Calculated properties

Task: estimate the PBEsol result for Al6WNb (Cmmm) (remark: doubtful).
Answer: density of states within about 0.4 eV of the Fermi level 0.346 states/eV per atom

Q: What does PBE give for Ni2FeO4 (Fd-3m) (remark: doubtful)?
A: The density of states within about 0.4 eV of the Fermi level is 0.774 states/eV per atom.

Task: estimate the r2SCAN result for Nb2Ti2CN3 (I4/mmm).
Answer: density of states within about 0.4 eV of the Fermi level 0.394 states/eV per atom

Q: What does PBEsol give for a sheet of V2TaNbAs4Br4?
A: The density of states within about 0.4 eV of the Fermi level is 0.672 states/eV per atom, the spin polarisation near the Fermi level is -9.05 %, the largest spin moment on one atom is 0.641 μB and the energy of mixing from VNbAs2Br2 and VTaAs2Br2 as such sheets is -1.040 meV/atom.

Task: estimate the rev-vdW-DF2 result for hafnium incorporated on the zirconium sublattice in Ta4ZrC5 (R-3m) (1-in-4 replacement) (remark: doubtful).
Answer: density of states within about 0.4 eV of the Fermi level 0.272 states/eV per atom

Task: estimate the r2SCAN result for gallium incorporated on the niobium sublattice (site 1 of 2) in ordered NbW0.5Mo0.5S4 (Pmm2) (1-in-8 replacement).
Answer: density of states within about 0.4 eV of the Fermi level 0.370 states/eV per atom

Q: What does PBE give for a neutral vacant aluminum site (next to 6 Al, 3 Nb and 3 Ti) in Al2NbTi3C2 (P3m1) (supercell size: 32 atoms)?
A: The density of states within about 0.4 eV of the Fermi level is 0.478 states/eV per atom.

Q: What does PBE give for MnFeNi6 (P4/mmm)?
A: The density of states within about 0.4 eV of the Fermi level is 0.830 states/eV per atom, the spin polarisation near the Fermi level is -29.06 % and the largest spin moment on one atom is 3.365 μB.

Task: estimate the r2SCAN result for TaNb2Co3 (P4/mmm).
Answer: density of states within about 0.4 eV of the Fermi level 0.467 states/eV per atom, spin polarisation near the Fermi level 39.61 % and largest spin moment on one atom 1.710 μB

Q: What does PBEsol+SOC give for tantalum incorporated on the molybdenum sublattice (site 2 of 2) in Mo2W3C2P3 (P3m1) (x_Ta = 25%)?
A: The density of states within about 0.4 eV of the Fermi level is 0.349 states/eV per atom.

Task: estimate the r2SCAN result for TaWSe3Te (P3m1) (remark: doubtful).
Answer: density of states within about 0.4 eV of the Fermi level 0.397 states/eV per atom

Q: What does PBEsol give for CoNi2PdSi8 (Pmm2)?
A: The density of states within about 0.4 eV of the Fermi level is 0.227 states/eV per atom and the energy of mixing from CoNi3Si8 and CoPd3Si8 in the Pmmm structure is 11.95 meV/atom.

Q: What does LDA give for neutral antisite tellurium on the platinum sublattice (next to 2 S and 4 Se) in Pt3TeSSe4 (Cm) (supercell size: 27 atoms)?
A: The density of states within about 0.4 eV of the Fermi level is 0.287 states/eV per atom.

Q: What does optB86b-vdW give for tantalum on a lattice site (11-fold site) in omega-titanium (1-in-36 replacement)?
A: The density of states within about 0.4 eV of the Fermi level is 1.083 states/eV per atom.

Q: What does PBEsol give for zirconium incorporated on the tungsten sublattice in Mo2W (P-3m1) (x_Zr = 11.1%)?
A: The density of states within about 0.4 eV of the Fermi level is 0.571 states/eV per atom.

Task: estimate the PBEsol result for sulfur incorporated on the nitrogen sublattice (next to 1 Al and 3 Ga) in AlGa3N3P (P3m1) (1-in-12 replacement).
Answer: density of states within about 0.4 eV of the Fermi level 0.095 states/eV per atom

Task: estimate the PBE result for silicon incorporated on the carbon sublattice in α-titanium aluminium carbide 312 (1-in-16 replacement).
Answer: density of states within about 0.4 eV of the Fermi level 0.350 states/eV per atom

Q: What does AM05 give for germanium incorporated on the bismuth sublattice in RuBiO3 (R3c) (1-in-6 replacement)?
A: The density of states within about 0.4 eV of the Fermi level is 0.644 states/eV per atom.

Task: estimate the PBEsol result for lead incorporated on the titanium sublattice (site 2 of 2) in Ti2CaS4 (P2/m) (x_Pb = 25%).
Answer: density of states within about 0.4 eV of the Fermi level 0.417 states/eV per atom

Task: estimate the vdW-DF-cx result for hafnium incorporated on the niobium sublattice (site 1 of 2) in ordered Ta0.5Nb0.5As0.25P0.75 (C2) (x_Hf = 12.5%).
Answer: density of states within about 0.4 eV of the Fermi level 0.261 states/eV per atom

Task: estimate the PBEsol result for tungsten incorporated on the scandium sublattice (site 3 of 3) in ordered Sc3In0.5Al0.5C (P4/mmm) (1-in-18 replacement) (remark: doubtful: the average over energy may be far from the value at the Fermi level itself, and can even change the other way).
Answer: density of states within about 0.4 eV of the Fermi level 0.371 states/eV per atom

Q: What does PBE give for niobium hemicarbide (P-3m1)?
A: The density of states within about 0.4 eV of the Fermi level is 0.502 states/eV per atom.

Q: What does LDA give for ordered Ge0.5SiSn0.5C (I-4m2)?
A: The density of states within about 0.4 eV of the Fermi level is 0.128 states/eV per atom.

Task: estimate the r2SCAN+rVV10 result for MoTaS4 (P-6m2) (ε_biaxial = +1%, strain plane (0001)).
Answer: density of states within about 0.4 eV of the Fermi level 0.323 states/eV per atom

Q: What does rSCAN give for Sb substituting for Te in TaMoSe3Te (P3m1) (1 in 4)?
A: The density of states within about 0.4 eV of the Fermi level is 0.353 states/eV per atom.

Task: estimate the r2SCAN result for Ca5Sr (C2/m).
Answer: density of states within about 0.4 eV of the Fermi level 1.088 states/eV per atom

Q: What does LDA give for Sn2NiAg5 (Pmm2)?
A: The density of states within about 0.4 eV of the Fermi level is 0.352 states/eV per atom.

Task: estimate the AM05 result for a neutral vacant nickel site (site 2 of 4) in Sn4Ni7 (P-6m2) (supercell size: 33 atoms).
Answer: density of states within about 0.4 eV of the Fermi level 0.613 states/eV per atom

Q: What does SCAN give for niobium incorporated on the tungsten sublattice in WTaSi4 (C2/m) (x_Nb = 16.7%)?
A: The density of states within about 0.4 eV of the Fermi level is 0.240 states/eV per atom.

Q: What does PBE give for CoTiGe (P-62m)?
A: The density of states within about 0.4 eV of the Fermi level is 0.808 states/eV per atom, the spin polarisation near the Fermi level is 4.95 % and the largest spin moment on one atom is 0.292 μB.

Task: estimate the r2SCAN+rVV10 result for a neutral interstitial oxygen atom in germanium(IV) selenide (P-3m1) (supercell size: 27 atoms).
Answer: density of states within about 0.4 eV of the Fermi level 0.198 states/eV per atom

Task: estimate the LDA result for indium incorporated on the silver sublattice (next to 12 Ag) in Ag7Li (Fm-3m) (x_In = 14.3%) (remark: doubtful).
Answer: density of states within about 0.4 eV of the Fermi level 0.232 states/eV per atom